Simulation summary

Calculations on the CH<sub>3</sub>CHCH<sub>3</sub>/W(110) adsorption system with RPBE//rev-vdW-DF2 (remark: the same calculation in rev-vdW-DF2 missed its lab check) yield a formation energy with CH<sub>4</sub>(g) and H<sub>2</sub>(g) as reference states of 2.44 eV.

With DFT-HSE06, we obtain for P at the Ge position in α-quartz GeO<sub>2</sub> a nearest-neighbour P–O distance, charge state +1 of 1.53 Å and a magnitude of the P displacement from its lattice site for defect charge +1 of 0.09 Å.

With scalar-relativistic r2SCAN, we obtain for an isolated pair of neutral Mn and Cs atoms (lowest electronic state found, the interaction energy over the bare nuclei's repulsion) (remark: not checked against measurements) a screening function at an interatomic distance of 0.7 Å of 0.0232, a screening function at an interatomic distance of 0.8 Å of 0.0166, a screening function at an interatomic distance of 0.9 Å of 0.0118, a screening function at an interatomic distance of 1 Å of 0.00820, a screening function at an interatomic distance of 1.1 Å of 0.00585 and a screening function at an interatomic distance of 1.2 Å of 0.00426.

Calculations on wurtzite GaN alloyed with Sc at 16.7% of the cation sites ((0001) film at 0% biaxial strain, one quasi-random Ga40Sc8N48 cell) with DFT (LDA) (remark: not checked against measurements) yield a longitudinal sound velocity v<sub>33</sub>^D of 7.54 km/s.

With ωB97M-V//ωB97X-D3(BJ), we obtain for the gas-phase dissociative electron attachment e⁻ + AlCl(NEt2) → AlCl + NEt2⁻ (remark: not checked against measurements) a 0 K thermochemical threshold energy of 0.98 eV.

Calculations on P at the Ga position in cubic GaAs (charge +1, 1 unpaired electron) with DFT-HSE06 (remark: from a small supercell, whose images affect the defect strongly) yield a shortest P–As interatomic distance of 2.44 Å, a k<sub>stretch</sub>(P–As) for the nearest As of 4.6 eV/Å², a d(P–As) for the 2nd–4th nearest As atoms of 2.45 Å and a radial force constant k<sub>r</sub> between P and each of the 2nd to 4th closest neighbouring As atoms of 3.0 eV/Å².

With harmonic transition-state theory on optB88-vdW//rev-vdW-DF2, we obtain for the reaction SiBr2N(CH3)2* → SiBrN(CH3)2* + Br* on Si-terminated Mo3Si(110) (remark: the same calculation in rev-vdW-DF2 missed its lab check on barriers; no saddle was found on the path) a log10 of the forward rate coefficient in s⁻¹ at 200 °C of 12.6, a log10 of the forward rate coefficient in s⁻¹ at 300 °C of 13.1, a log10 of the forward rate coefficient in s⁻¹ at 400 °C of 13.1 and a log10 of the reverse reaction rate per site in s⁻¹ at unit coverages and 300 °C of 11.7.

With DFT-r2SCAN, we obtain for the I1 stacking fault on (0001) in AlN (P63mc) (under 2% tensile biaxial strain in the plane, repeated every 52 Å) (remark: not checked against measurements) a calculated BGN of 0.085 eV, a valence-band offset relative to the perfect crystal (positive when the edge is higher) of 0.024 eV and a conduction-band-edge shift with respect to the defect-free crystal, ΔE<sub>CBM</sub> of -0.061 eV.

With DFT-HSE06, we obtain for interstitial W in Si-I (charge +1, spin 1/2, about C3v symmetry, nucleus: W with 10 Si at 2.43 to 2.79 Å, part of the defect and with the most spin) (remark: transition-metal guests' couplings missed their lab check; sensitive to the k-mesh; much of the isotropic part may be the PAW potential's error; the PAW potential made test molecules' isotropic parts too large; rough, as it's sensitive to the k-mesh; the orbital term is left out, and may be large; the isotropic part lacks core polarization; in a test radical the isotropic part was over 25% off the all-electron value) a tungsten-183 principal hyperfine parameter of least magnitude of -21.5 MHz, a principal ¹⁸³W hyperfine coupling constant (second largest in magnitude) of -50.3 MHz and an A(¹⁸³W) principal value (largest in magnitude) of -50.3 MHz.

Calculations on Ge (Fd-3m) (in tension along [100], other stresses relaxed) with DFT-r2SCAN yield a transverse strain perpendicular to the loading direction and to [010] at 30% tensile strain of -5.4 %.

With HSE06 on r2SCAN+rVV10 geometries, we obtain for wurtzite AlN alloyed with Gd at 33.3% of the cation sites ((0001) film at -2% biaxial strain, one quasi-random Al32Gd16N48 cell) (remark: this method missed its lab check; 4f levels left out) a calculated band gap E<sub>g</sub> (counting any defect levels) of 3.76 eV.

With LAK on r2SCAN geometries, we obtain for an O atom (bonded to 1 Ga and 2 Zn; 3.25 Å from the defect) at an O vacancy holding two H (charge +2; as one H on metal and a hydroxyl; the missing O was bonded to 2 In and 2 Zn; nearest metals Zn at 1.8 Å, In at 2.1 Å, In at 2.4 Å, Zn at 3.0 Å and Ga at 3.4 Å) in amorphous In-Ga-Zn oxide (In:Ga:Zn = 1:1:2) (remark: such values missed their lab check; a learned potential made the glass) an oxygen-17 quadrupolar coupling C_Q of 3.09 MHz.

With r2SCAN on r2SCAN+rVV10 geometries, we obtain for a C atom (in C2H6Si; bonded to 3 H and Si; one of 2 alike) of reacted SiMe2Cl2 (split into C2H6Si (on Ru) and 2 × Cl (on Al and Ru)) on bare RuAl(110) (coverage 1.00 per nm²) (remark: other products may be lower) a C Bader charge (ground state) of -0.68 e, a Bader charge on C in the core-hole state, including the charge of the hole of -1.38 e and an adsorbate Bader electron gain in the core-hole state (overstates charge transfer) of 0.68.

With ωB97X-D3(BJ), we obtain for the gas-phase addition reaction of MoO<sub>2</sub>Br<sub>2</sub> with CH<sub>3</sub>OH giving MoO(CH<sub>3</sub>O)(OH)Br<sub>2</sub> a first reactant's Hirshfeld charge on molybdenum of 0.83 e, a H–O bond length (reacting bond, second reactant) of 0.96 Å and a Mayer's bond order for the reacting hydrogen-oxygen bond in the second-listed reactant of 0.98.

With ωB97M-V/SMD//B3LYP-D4, we obtain for the aqueous cleavage of the Si-O bond of SiF3-OSiH3 (a cluster model of SiO2) by HF2⁻ (3 further explicit waters, etchant at 1 mol/L, associative path) (remark: this method missed its lab check) a Gibbs energy ΔG of the post-reactive complex relative to the reactants at infinite separation (25 °C) of -48.7 kJ/mol.

With DFT-r2SCAN, we obtain for rock salt ZnO (stress-free) (remark: the same calculation in r2SCAN+rVV10 missed its lab check) a ΔE vs. wurtzite (B4) of 205.9 meV per formula unit.

With LAK, we obtain for potarite (PdHg) (r2SCAN structure) a resistivity–mean free path product for transport along a, constant-λ approximation of 14.8 ×10⁻¹⁶ Ω m², a c-axis ρ₀λ figure of merit in the constant-mean-free-path approximation of 9.78 ×10⁻¹⁶ Ω m² and a resistivity scaling figure of merit ρλ (constant-λ approximation, from orientation-averaged σ) of 12.7 ×10⁻¹⁶ Ω m².

With RPBE//rev-vdW-DF2, we obtain for NH<sub>2</sub> dissociation to NH + H on Ir(111) with 5.8 preadsorbed NH per nm² (1.03 nm² cell) an activation barrier relative to the adsorbed reactant of 1.35 eV, an activation energy of the reverse reaction from the separately adsorbed products of 1.22 eV and an E<sub>TS</sub>(covered) − E<sub>TS</sub>(clean), both relative to the gas phase of 0.90 eV.

With PBE0-D3(BJ), we obtain for the gas-phase reaction CHBr3 → CBr3 + H an initial-state C-H bond length for the ligand that is lost of 1.082 Å, a cumulative Wiberg-Mayer bond order of the leaving ligand to the remaining fragment of 0.91, a relaxed force constant of the cleaved bond, before cleavage of 560 N/m, a Σq_Bader over the atoms of the leaving ligand, reactant state of 0.13 e and a vertical electronic dissociation energy (unrelaxed fragments) of 417 kJ/mol.

With binary-encounter-Bethe (BEB) theory on Hartree-Fock orbitals with an ωB97M-V threshold, we obtain for gaseous H2S2 (name: disulfane) (remark: not checked against measurements) an electron ionization (EI) cross-section peak energy of 62 eV.

Calculations on gaseous CH3N(CH3)CH2C(CH3)O (10 Pa in 100 Pa of N2) with unimolecular rate theory on PBE0-D3(BJ) (remark: the same calculation in ωB97M-V missed its lab check on main-group rates; faster routes may be missing) yield a log10(k<sub>max</sub> / s⁻¹) for total one-step unimolecular decomposition at 100 °C, with k<sub>max</sub> an upper bound of -19.7, a log10(k<sub>max</sub> / s⁻¹) for total one-step unimolecular decomposition at 200 °C, with k<sub>max</sub> an upper bound of -11.2, a log10(k<sub>max</sub> / s⁻¹) for total one-step unimolecular decomposition at 300 °C, with k<sub>max</sub> an upper bound of -5.7, a log10(k<sub>max</sub> / s⁻¹) for total one-step unimolecular decomposition at 400 °C, with k<sub>max</sub> an upper bound of -1.9 and a T at which k<sub>uni</sub>,max = 0.01 s⁻¹ (upper bound, all one-step unimolecular decomposition channels) of 395 °C.

With r2SCAN+rVV10, we obtain for wurtzite GaN with substitutional Zn (4.17% of cations) and substitutional O (4.17% of anions) (stress-free, one quasi-random Ga46Zn2N46O2 cell, single domain) (remark: this method missed its lab check) a piezoelectric modulus d<sub>33</sub> of 2.8 pm/V, a piezoelectric modulus d<sub>31</sub> of -1.5 pm/V, a piezoelectric modulus d<sub>15</sub> of -3.4 pm/V and a d<sub>33,f</sub> with in-plane substrate clamping, along c of 2.06 pm/V.

Calculations on interstitial H near the interface of HfO<sub>2</sub>/SiO<sub>2</sub> on Si(110) (2.7 Å into the amorphous SiO2 from interface 3, the second interface of SiO2 with HfO2, bonded to 1 O at charge +1, bonded to 1 Hf at charge -1) with TASK (remark: one site in one model; its depth differs with its charge; the same calculation in HSE06 missed its lab check) yield an effective correlation energy U (negative for negative-U behavior), charge state 0 of -2.05 eV.

With HSE06-D3(BJ)//r2SCAN+rVV10, we obtain for H2 adsorbed on amorphous Al<sub>2</sub>O<sub>3</sub> (OH density 7.2 nm⁻²) bearing the surface product of Mo(C<sub>6</sub>H<sub>6</sub>)<sub>2</sub> → Mo(C<sub>6</sub>H<sub>6</sub>)* + C<sub>6</sub>H<sub>6</sub> (1.11 nm² cell) (remark: not checked against measurements; one patch of a glass that a learned potential made; the precursor's own reaction is doubtful; the slab has a lower form) an adsorption energy for molecular (undissociated) adsorption, negative if favourable of -0.40 eV.